Computed values

An isolated Hg impurity in alpha-Nb2C (Pnma, No. 62) was studied in r²SCAN, where its solution energy of Hg relative to its pure element equals 3.30 eV, its Hg solution enthalpy at saturation equals 3.30 eV and its Hg-induced volume change per dopant atom equals 3.4 Å3.

An isolated Hg impurity in V3SiC (Cmcm, No. 63) was studied in r²SCAN, where its solution energy of Hg relative to its pure element equals 1.56 eV, its Hg solution enthalpy at saturation equals 1.56 eV and its Hg-induced volume change per dopant atom equals 8.7 Å3.